Simulation summary

r2SCAN with spin–orbit coupling run on Hg2AgBS4 (space group Pmn21, no. 31) (remark: The undoped crystal's own electrons and holes change the coefficient by 10 μV/K or more up to 10¹⁸ per cm³ at 900 K, and the second set's often at heavier doping and lower temperature too. Those values hang on the gap, and on giving electrons and holes the same relaxation time. r2SCAN usually makes a gap too narrow. HSE06 gives these bands a gap of 1.63 eV) finished: undoped electrical conductivity over relaxation time at 600 K = 0.00045 ×10¹⁸ per Ω m s, undoped electrical conductivity over relaxation time at 900 K = 0.020 ×10¹⁸ per Ω m s
r2SCAN with spin–orbit coupling run on hexagonal MoSi2 (remark: The undoped crystal's own electrons and holes change the coefficient by 10 μV/K or more up to 10¹⁹ per cm³ at 300 K, up to 10²⁰ at 600 K and up to 10²⁰ at 900 K, and the second set's often at heavier doping and lower temperature too. Those values hang on the gap, and on giving electrons and holes the same relaxation time. HSE06 gives these bands a gap of 0.54 eV) finished: intrinsic electrical conductivity in the a direction divided by the relaxation time at room temperature = 0.15 ×10¹⁸ per Ω m s, intrinsic electrical conductivity in the a direction divided by the relaxation time at 600 K = 1.7 ×10¹⁸ per Ω m s, intrinsic electrical conductivity in the a direction divided by the relaxation time at 900 K = 4.6 ×10¹⁸ per Ω m s, conductivity-to-relaxation-time ratio (undoped, c direction, 300 K) = 0.14 ×10¹⁸ per Ω m s, conductivity-to-relaxation-time ratio (undoped, c direction, 600 K) = 1.6 ×10¹⁸ per Ω m s, conductivity-to-relaxation-time ratio (undoped, c direction, 900 K) = 4.7 ×10¹⁸ per Ω m s
r2SCAN with spin–orbit coupling run on CdAsP (space group I212121, no. 24) (remark: The undoped crystal's own electrons and holes change the coefficient by 10 μV/K or more up to 10¹⁸ per cm³ at 900 K, and the second set's often at heavier doping and lower temperature too. Those values hang on the gap, and on giving electrons and holes the same relaxation time. r2SCAN usually makes a gap too narrow. HSE06 gives these bands a gap of 1.16 eV) finished: intrinsic electrical conductivity in the a direction divided by the relaxation time at 600 K = 0.0038 ×10¹⁸ per Ω m s, intrinsic electrical conductivity in the a direction divided by the relaxation time at 900 K = 0.10 ×10¹⁸ per Ω m s, relaxation-time-normalized electrical conductivity of the undoped crystal parallel to the b axis at 600 K = 0.00089 ×10¹⁸ per Ω m s, relaxation-time-normalized electrical conductivity of the undoped crystal parallel to the b axis at 900 K = 0.027 ×10¹⁸ per Ω m s, conductivity-to-relaxation-time ratio (undoped, c direction, 600 K) = 0.0013 ×10¹⁸ per Ω m s, conductivity-to-relaxation-time ratio (undoped, c direction, 900 K) = 0.040 ×10¹⁸ per Ω m s
HSE06 with spin–orbit coupling run on Hg2As3Br (space group C2/c) finished: electrical conductivity per relaxation time σ/τ of the undoped material in its most conductive direction at 900 K = 0.0017 ×10¹⁸ per Ω m s, intrinsic conductivity per relaxation time σ/τ at 900 K along the second most conductive axis = 0.0012 ×10¹⁸ per Ω m s, smallest eigenvalue of the σ/τ tensor at zero doping and 900 K = 0.0010 ×10¹⁸ per Ω m s
r2SCAN with spin–orbit coupling run on GaKH2 (space group Cmcm, no. 63) finished: undoped electrical conductivity over relaxation time at 900 K = 0.0025 ×10¹⁸ per Ω m s
HSE06 with spin–orbit coupling run on GaAl2As3 (space group Cc) finished: electrical conductivity per relaxation time σ/τ of the undoped material in its most conductive direction at 900 K = 4.1e-05 ×10¹⁸ per Ω m s, intrinsic conductivity per relaxation time σ/τ at 900 K along the second most conductive axis = 4.1e-05 ×10¹⁸ per Ω m s, smallest eigenvalue of the σ/τ tensor at zero doping and 900 K = 3.9e-05 ×10¹⁸ per Ω m s
r2SCAN with spin–orbit coupling run on Ga2Rh2Sr (space group Fddd, no. 70) (remark: The undoped crystal's own electrons and holes change the coefficient by 10 μV/K or more up to 10¹⁹ per cm³ at 300 K, up to 10²⁰ at 600 K and up to 10²¹ at 900 K, and the second set's often at heavier doping and lower temperature too. Those values, of which some even have their sign reversed, hang on the gap, and on giving electrons and holes the same relaxation time. HSE06 gives these bands a gap of 0.05 eV) finished: undoped electrical conductivity over relaxation time at room temperature = 2.5 ×10¹⁸ per Ω m s, undoped electrical conductivity over relaxation time at 600 K = 11 ×10¹⁸ per Ω m s, undoped electrical conductivity over relaxation time at 900 K = 28 ×10¹⁸ per Ω m s
r2SCAN with spin–orbit coupling run on CuYBaTe3 (space group Cmcm, no. 63) (remark: The undoped crystal's own electrons and holes change the coefficient by 10 μV/K or more up to 10¹⁸ per cm³ at 600 K and up to 10¹⁹ at 900 K, and the second set's often at heavier doping and lower temperature too. Those values hang on the gap, and on giving electrons and holes the same relaxation time. r2SCAN usually makes a gap too narrow. HSE06 gives these bands a gap of 0.90 eV) finished: conductivity-to-relaxation-time ratio (undoped, c direction, 300 K) = 1e-05 ×10¹⁸ per Ω m s, conductivity-to-relaxation-time ratio (undoped, c direction, 600 K) = 0.0083 ×10¹⁸ per Ω m s, conductivity-to-relaxation-time ratio (undoped, c direction, 900 K) = 0.10 ×10¹⁸ per Ω m s
HSE06 with spin–orbit coupling run on Bi2OSe2 (space group P4/nmm) finished: undoped electrical conductivity over relaxation time at room temperature = 0.00098 ×10¹⁸ per Ω m s, undoped electrical conductivity over relaxation time at 600 K = 0.19 ×10¹⁸ per Ω m s, undoped electrical conductivity over relaxation time at 900 K = 1.3 ×10¹⁸ per Ω m s
r2SCAN with spin–orbit coupling run on Bi3AsTe3 (space group P21/m) (remark: The undoped crystal's own electrons and holes change the coefficient by 10 μV/K or more up to 10²⁰ per cm³ at 300 K, up to 10²¹ at 600 K and up to 10²¹ at 900 K, and the second set's often at heavier doping and lower temperature too. Those values, of which some even have their sign reversed, hang on the overlap, and on giving electrons and holes the same relaxation time. r2SCAN can close a real gap. HSE06 gives these bands no gap) finished: electrical conductivity per relaxation time σ/τ of the undoped material in its most conductive direction at room temperature = 13 ×10¹⁸ per Ω m s, electrical conductivity per relaxation time σ/τ of the undoped material in its most conductive direction at 600 K = 22 ×10¹⁸ per Ω m s, electrical conductivity per relaxation time σ/τ of the undoped material in its most conductive direction at 900 K = 32 ×10¹⁸ per Ω m s, intrinsic conductivity per relaxation time σ/τ at room temperature along the second most conductive axis = 9.1 ×10¹⁸ per Ω m s, intrinsic conductivity per relaxation time σ/τ at 600 K along the second most conductive axis = 17 ×10¹⁸ per Ω m s, intrinsic conductivity per relaxation time σ/τ at 900 K along the second most conductive axis = 29 ×10¹⁸ per Ω m s
HSE06 with spin–orbit coupling run on Hg2CdTe2S (space group Cmc21) finished: conductivity-to-relaxation-time ratio (undoped, c direction, 300 K) = 0.00011 ×10¹⁸ per Ω m s, conductivity-to-relaxation-time ratio (undoped, c direction, 600 K) = 0.033 ×10¹⁸ per Ω m s, conductivity-to-relaxation-time ratio (undoped, c direction, 900 K) = 0.27 ×10¹⁸ per Ω m s
HSE06 with spin–orbit coupling run on AgCd2InSe4 (space group I-42m) finished: undoped electrical conductivity over relaxation time at 600 K = 5.7e-05 ×10¹⁸ per Ω m s, undoped electrical conductivity over relaxation time at 900 K = 0.0044 ×10¹⁸ per Ω m s
r2SCAN with spin–orbit coupling run on Cu2ZnSnTe2Se2 (space group Fmm2) (remark: The undoped crystal's own electrons and holes change the coefficient by 10 μV/K or more up to 10²⁰ per cm³ at 300 K, up to 10²⁰ at 600 K and up to 10²¹ at 900 K, and the second set's often at heavier doping and lower temperature too. Those values hang on the overlap, and on giving electrons and holes the same relaxation time. r2SCAN can close a real gap. HSE06 gives these bands a gap of 0.19 eV) finished: undoped electrical conductivity over relaxation time at room temperature = 8.1 ×10¹⁸ per Ω m s, undoped electrical conductivity over relaxation time at 600 K = 9.7 ×10¹⁸ per Ω m s, undoped electrical conductivity over relaxation time at 900 K = 13 ×10¹⁸ per Ω m s
r2SCAN with spin–orbit coupling run on HgAg2GeTe3Se (space group Cm, no. 8) (remark: The undoped crystal's own electrons and holes change the coefficient by 10 μV/K or more up to 10¹⁸ per cm³ at 300 K, up to 10¹⁹ at 600 K and up to 10²⁰ at 900 K, and the second set's often at heavier doping and lower temperature too. Those values, of which some even have their sign reversed, hang on the gap, and on giving electrons and holes the same relaxation time. r2SCAN usually makes a gap too narrow. HSE06 gives these bands a gap of 0.38 eV) finished: electrical conductivity per relaxation time σ/τ of the undoped material in its most conductive direction at room temperature = 0.21 ×10¹⁸ per Ω m s, electrical conductivity per relaxation time σ/τ of the undoped material in its most conductive direction at 600 K = 1.3 ×10¹⁸ per Ω m s, electrical conductivity per relaxation time σ/τ of the undoped material in its most conductive direction at 900 K = 3.7 ×10¹⁸ per Ω m s, intrinsic conductivity per relaxation time σ/τ at room temperature along the second most conductive axis = 0.17 ×10¹⁸ per Ω m s, intrinsic conductivity per relaxation time σ/τ at 600 K along the second most conductive axis = 1.1 ×10¹⁸ per Ω m s, intrinsic conductivity per relaxation time σ/τ at 900 K along the second most conductive axis = 2.8 ×10¹⁸ per Ω m s
r2SCAN with spin–orbit coupling run on arsenopyrite-type IrN2 (remark: The undoped crystal's own electrons and holes change the coefficient by 10 μV/K or more up to 10¹⁹ per cm³ at 600 K and up to 10²⁰ at 900 K, and the second set's often at heavier doping and lower temperature too. Those values hang on the gap, and on giving electrons and holes the same relaxation time. r2SCAN usually makes a gap too narrow. HSE06 gives these bands a gap of 1.10 eV) finished: electrical conductivity per relaxation time σ/τ of the undoped material in its most conductive direction at room temperature = 0.00076 ×10¹⁸ per Ω m s, electrical conductivity per relaxation time σ/τ of the undoped material in its most conductive direction at 600 K = 0.20 ×10¹⁸ per Ω m s, electrical conductivity per relaxation time σ/τ of the undoped material in its most conductive direction at 900 K = 1.9 ×10¹⁸ per Ω m s, intrinsic conductivity per relaxation time σ/τ at room temperature along the second most conductive axis = 0.00067 ×10¹⁸ per Ω m s, intrinsic conductivity per relaxation time σ/τ at 600 K along the second most conductive axis = 0.14 ×10¹⁸ per Ω m s, intrinsic conductivity per relaxation time σ/τ at 900 K along the second most conductive axis = 1.2 ×10¹⁸ per Ω m s
r2SCAN with spin–orbit coupling run on BiAs2S4 (space group P1, no. 1) (remark: The undoped crystal's own electrons and holes change the coefficient by 10 μV/K or more up to 10¹⁸ per cm³ at 900 K, and the second set's often at heavier doping and lower temperature too. Those values hang on the gap, and on giving electrons and holes the same relaxation time. r2SCAN usually makes a gap too narrow. HSE06 gives these bands a gap of 1.36 eV) finished: electrical conductivity per relaxation time σ/τ of the undoped material in its most conductive direction at 600 K = 0.00053 ×10¹⁸ per Ω m s, electrical conductivity per relaxation time σ/τ of the undoped material in its most conductive direction at 900 K = 0.023 ×10¹⁸ per Ω m s, intrinsic conductivity per relaxation time σ/τ at 600 K along the second most conductive axis = 0.00031 ×10¹⁸ per Ω m s, intrinsic conductivity per relaxation time σ/τ at 900 K along the second most conductive axis = 0.014 ×10¹⁸ per Ω m s, smallest eigenvalue of the σ/τ tensor at zero doping and 600 K = 0.00020 ×10¹⁸ per Ω m s, smallest eigenvalue of the σ/τ tensor at zero doping and 900 K = 0.0091 ×10¹⁸ per Ω m s
r2SCAN with spin–orbit coupling run on ScBiAg2Se4 (space group P2/m, no. 10) (remark: The undoped crystal's own electrons and holes change the coefficient by 10 μV/K or more up to 10¹⁸ per cm³ at 600 K and up to 10¹⁹ at 900 K, and the second set's often at heavier doping and lower temperature too. Those values hang on the gap, and on giving electrons and holes the same relaxation time. r2SCAN usually makes a gap too narrow. HSE06 gives these bands a gap of 0.70 eV) finished: undoped electrical conductivity over relaxation time at room temperature = 0.00011 ×10¹⁸ per Ω m s, undoped electrical conductivity over relaxation time at 600 K = 0.043 ×10¹⁸ per Ω m s, undoped electrical conductivity over relaxation time at 900 K = 0.47 ×10¹⁸ per Ω m s
HSE06 with spin–orbit coupling run on 2H-MoSe2 finished: intrinsic electrical conductivity in the a direction divided by the relaxation time at 900 K = 0.0017 ×10¹⁸ per Ω m s, conductivity-to-relaxation-time ratio (undoped, c direction, 900 K) = 0.0014 ×10¹⁸ per Ω m s
r2SCAN with spin–orbit coupling run on AlCaSiH (space group P3m1, no. 156) (remark: The undoped crystal's own electrons and holes change the coefficient by 10 μV/K or more up to 10¹⁸ per cm³ at 600 K and up to 10¹⁹ at 900 K, and the second set's often at heavier doping and lower temperature too. Those values, of which some even have their sign reversed, hang on the gap, and on giving electrons and holes the same relaxation time. r2SCAN usually makes a gap too narrow. HSE06 gives these bands a gap of 0.89 eV) finished: undoped electrical conductivity over relaxation time at 600 K = 0.015 ×10¹⁸ per Ω m s, undoped electrical conductivity over relaxation time at 900 K = 0.21 ×10¹⁸ per Ω m s
r2SCAN with spin–orbit coupling run on BeCdGe2As4 (space group I-4) (remark: The undoped crystal's own electrons and holes change the coefficient by 10 μV/K or more up to 10¹⁸ per cm³ at 600 K and up to 10¹⁹ at 900 K, and the second set's often at heavier doping and lower temperature too. Those values hang on the gap, and on giving electrons and holes the same relaxation time. r2SCAN usually makes a gap too narrow. HSE06 gives these bands a gap of 0.91 eV) finished: undoped electrical conductivity over relaxation time at room temperature = 2.7e-05 ×10¹⁸ per Ω m s, undoped electrical conductivity over relaxation time at 600 K = 0.018 ×10¹⁸ per Ω m s, undoped electrical conductivity over relaxation time at 900 K = 0.22 ×10¹⁸ per Ω m s
HSE06 with spin–orbit coupling run on CoSbP (space group P21/c, no. 14) finished: undoped electrical conductivity over relaxation time at room temperature = 0.011 ×10¹⁸ per Ω m s, undoped electrical conductivity over relaxation time at 600 K = 0.47 ×10¹⁸ per Ω m s, undoped electrical conductivity over relaxation time at 900 K = 2.3 ×10¹⁸ per Ω m s
r2SCAN with spin–orbit coupling run on orthorhombic perovskite PbSrO3 (remark: The undoped crystal's own electrons and holes change the coefficient by 10 μV/K or more up to 10¹⁹ per cm³ at 900 K, and the second set's often at heavier doping and lower temperature too. Those values hang on the gap, and on giving electrons and holes the same relaxation time. r2SCAN usually makes a gap too narrow. HSE06 gives these bands a gap of 1.36 eV) finished: intrinsic electrical conductivity in the a direction divided by the relaxation time at 600 K = 0.00077 ×10¹⁸ per Ω m s, intrinsic electrical conductivity in the a direction divided by the relaxation time at 900 K = 0.035 ×10¹⁸ per Ω m s, relaxation-time-normalized electrical conductivity of the undoped crystal parallel to the b axis at 600 K = 0.00059 ×10¹⁸ per Ω m s, relaxation-time-normalized electrical conductivity of the undoped crystal parallel to the b axis at 900 K = 0.027 ×10¹⁸ per Ω m s, conductivity-to-relaxation-time ratio (undoped, c direction, 600 K) = 0.00052 ×10¹⁸ per Ω m s, conductivity-to-relaxation-time ratio (undoped, c direction, 900 K) = 0.024 ×10¹⁸ per Ω m s
HSE06 with spin–orbit coupling run on AlPt2Hf2Sb (space group I-42d, no. 122) finished: undoped electrical conductivity over relaxation time at 600 K = 4.1e-05 ×10¹⁸ per Ω m s, undoped electrical conductivity over relaxation time at 900 K = 0.0044 ×10¹⁸ per Ω m s
r2SCAN with spin–orbit coupling run on Cd2OTe (space group I-42d) (remark: The undoped crystal's own electrons and holes change the coefficient by 10 μV/K or more up to 10²⁰ per cm³ at 300 K, up to 10²⁰ at 600 K and up to 10²¹ at 900 K, and the second set's often at heavier doping and lower temperature too. Those values, of which some even have their sign reversed, hang on the gap, and on giving electrons and holes the same relaxation time. r2SCAN usually makes a gap too narrow. HSE06 gives these bands a gap of 0.41 eV) finished: intrinsic electrical conductivity in the a direction divided by the relaxation time at room temperature = 0.59 ×10¹⁸ per Ω m s, intrinsic electrical conductivity in the a direction divided by the relaxation time at 600 K = 2.0 ×10¹⁸ per Ω m s, intrinsic electrical conductivity in the a direction divided by the relaxation time at 900 K = 3.9 ×10¹⁸ per Ω m s, conductivity-to-relaxation-time ratio (undoped, c direction, 300 K) = 1.1 ×10¹⁸ per Ω m s, conductivity-to-relaxation-time ratio (undoped, c direction, 600 K) = 3.2 ×10¹⁸ per Ω m s, conductivity-to-relaxation-time ratio (undoped, c direction, 900 K) = 5.5 ×10¹⁸ per Ω m s